Calculations on a Zn atom (bonded to 4 O; 3.55 Å from the defect) at an O vacancy holding two H (charge 0; as two H on metals; the missing O was bonded to 2 Ga and 1 Zn; nearest metals Zn at 1.7 Å, Ga at 2.0 Å, Ga at 2.7 Å, Zn at 2.8 Å and Zn at 3.5 Å) in reduced-density amorphous InGaZnO4 (ρ = 5.24 g cm⁻³) with r2SCAN (remark: not checked against measurements; a learned potential made the glass; includes a lasting rearrangement of the glass; with the core hole its sign may differ) yield an initial-state contribution to the Zn 1s binding energy shift from the average over Zn atoms in the defect-free film of 0.18 eV and an initial-state Zn 1s core-level binding energy shift relative to the same atom in the defect-free structure of 0.23 eV.